## wurtzite AlN (space group P6_3mc), substitutional phosphorus impurity at the aluminum site (PAl), charge -3, spin 1/2, about C1 symmetry, nucleus: Al with 4 N at 1.85 to 1.90 Å, 4.67 Å from the atom with the most spin
DD-PBE0 on HSE06 geometries results
remark: this charge is never the stable one
e²qQ/h of ²⁷Al: -3.16 MHz
N↑ − N↓ in the atom's Voronoi cell: 0.006 electrons

## α-Al2O3 (space group R-3c), interstitial Cu, charge +2, spin 1/2, about Ci symmetry, nucleus: Al with 6 O at 1.82 to 2.07 Å, 3.7 Å from the atom with the most spin, mean of 4 alike
HSE06 results
e²qQ/h of ²⁷Al: 3.15 MHz
asymmetry parameter η: 0.66
N↑ − N↓ in the atom's Voronoi cell: 0.002 electrons
p-orbital spin population in the atom's PAW sphere: 0.001 electrons